WRu3O8 (Pmmm), -0.5% biaxial strain in the (001) plane
functional: DFT-PBEsol
volume: 10.5 Å³ per atom